Calculated properties

r2SCAN run on GaInO4Zn [R3m, No. 160], substitutional Na impurity at the Ga site (Na_Ga), 1 in 4 finished: total spin moment per cell = 2 μ_B, highest spin moment of any atom = 0.268 μ_B
PBEsol run on C2CaFeMn [Fdd2, No. 43] finished: average volume per atom = 11.1 Å^3/atom
PET-OMAD-S (machine-learned potential) run on Ru15Rh [Amm2], neutral Rh-on-Ru antisite (site 11 of 11), 48-atom cell, Ru-rich finished: energy of formation = 0.04 eV
rVV10 run on CrPS3Te [C2/m, No. 12], ultrathin sheet, 1 layer finished: calculated VBM–CBM gap = 0.34 eV
rev-vdW-DF2 run on NiAs-type NbS, substitutional N impurity at the S site (N_S), 1 in 18 finished: DOS near EF (about ±0.4 eV) = 0.633 states/eV per atom
HSE06 run on ordered HgSe0.5Te0.5(1 1 0) surface [Pmn21, No. 31], 4.0 Å film finished: calculated VBM–CBM gap = 2.55 eV
vdW-DF2 run on RbNaHg2Br6 [R-3], (11-20) surface, 3.6 Å film (remark: doubtful: it includes the strain energy of another functional's geometry) finished: surface formation energy = 0.12 J/m²
PBEsol run on Fe3GaSi2 [P6/mmm, No. 191], substitutional Co impurity at the Fe site (Co_Fe), 11.1% Co finished: DOS near EF (about ±0.4 eV) = 0.655 states/eV per atom, near-EF spin polarization = -52.29 %, total spin moment per cell = 10.81 μ_B, highest spin moment of any atom = 1.494 μ_B
HSE06 run on GdF3 [Pnma], (010) surface, 7.0 Å film finished: CBM depth below vacuum = 1.63 eV
rVV10 run on ordered In0.25Ga0.75Se [Pmm2, No. 25], substitutional Sb impurity at the Se site (Sb_Se) (site 2 of 4), 1 in 16 (remark: doubtful) finished: total spin moment per cell = 0.187 μ_B, highest spin moment of any atom = 0.048 μ_B
r2SCAN run on Li2NiO3(0 1 0) surface [C2/m, No. 12], 4.2 Å film finished: calculated VBM–CBM gap = 0.21 eV
PET-OMat-S (machine-learned potential) run on BiMnO4(0 1 0) surface [Cmmm, No. 65], 10.1 Å film finished: surface formation energy = 0.70 J/m²
r2SCAN run on FeRhS4 [P21/c], (010) surface, 11.0 Å film finished: CBM depth below vacuum = 4.73 eV
WC run on anatase (O2Ti) finished: calculated lowest direct bandgap = 2.415 eV [experiment: smallest direct gap = 3.5 eV (anatase)]
PBEsol run on Co3Fe3Ni2Pt2 [P4mm, No. 99] (remark: without LO-TO splitting) finished: top zone-centre optical mode = 290 cm⁻¹
HSE06 run on CaNi4Sb2(1 0 1) surface [I4/mcm, No. 140], 13.5 Å film finished: DOS near EF (about ±0.2 eV) = 0.460 states/eV per atom
optB88-vdW run on Ag6SnZn6 [C2/m, No. 12], neutral missing Zn atom (V_Zn) (site 2 of 3), 26-atom cell, from the pure elements (remark: doubtful: it includes the strain energy of another functional's geometry) finished: energy of formation = 0.21 eV
HSE06 run on MoSiZr(0 1 0) surface [Pnma, No. 62], 7.0 Å film finished: work function φ = 3.83 eV
BEEF-vdW run on BPd6Zn2(1 1 1) surface [Fm-3m, No. 225], 18.3 Å film finished: work function φ = 4.96 eV
HSE06 run on H2O5V2(1 0 0) surface [C2/m, No. 12], 11.9 Å film finished: magnetic moment per atom = 0.22 μ_B/atom
r2SCAN run on trirutile-type Bi2MgO6 finished: length of lattice vector a = 4.843 Å, unit-cell parameter c = 9.760 Å [experiment: a = 4.826, c = 9.719 Å (trirutile, X-ray diffraction)]
r2SCAN run on Ba3O9Sn2Ta [P2/m, No. 10] finished: length of lattice vector a = 5.937 Å, unit-cell edge length b = 4.146 Å, unit-cell parameter c = 9.413 Å
r2SCAN+rVV10 run on AgCaInY [F-43m, No. 216], substitutional Pb impurity at the In site (Pb_In), 1 in 8 finished: DOS near EF (about ±0.4 eV) = 0.456 states/eV per atom
r2SCAN run on LiNbO3-type O3TiZn, substitutional Re impurity at the Zn site (Re_Zn), 1 in 8 finished: total spin moment per cell = 1 μ_B
PBEsol run on Au3In5Sb [Imm2, No. 44] (remark: without LO-TO splitting) finished: top zone-centre optical mode = 145 cm⁻¹
rev-vdW-DF2 run on Zr2NbSe6, I substituting for Se (next to 1 Nb and 2 Zr) in a sheet, 1 in 18 (remark: doubtful: the cells may differ in a second way, such as a distortion that only some of them made, so their differences needn't come from the stated change) finished: DOS near EF (about ±0.4 eV) = 0.476 states/eV per atom
PBEsol run on Gd2S3-type Y2O3 [Pnma], (001) surface, 6.4 Å film finished: ionisation energy = 7.31 eV
HSE06 run on CuGa4Pt [P4/mmm, No. 123] finished: calculated VBM–CBM gap = 0.00 eV
r2SCAN run on Ca3In2Mg3 [P-62m, No. 189], neutral missing In atom (V_In), 24-atom cell, from the pure elements finished: energy of formation = 1.44 eV
r2SCAN+rVV10 run on Li3SbNi2O6 [C2/m], (010) surface, 13.4 Å film finished: CBM depth below vacuum = 3.55 eV
vdW-DF2 run on MgN4Sc2Ta [P2/m, No. 10], substitutional Mo impurity at the Ta site (Mo_Ta), 1 in 4 finished: ΔE_sub = 1.77 eV
PBEsol run on Pt7Zn2 [P-31m] finished: DOS near EF (about ±0.4 eV) = 0.711 states/eV per atom, G_VRH = 79.45 GPa, Hill-averaged Young's modulus = 215.7 GPa, elastic stiffness coefficient c11 = 387.4 GPa, elastic stiffness coefficient c12 = 184.9 GPa, elastic stiffness coefficient c13 = 186.1 GPa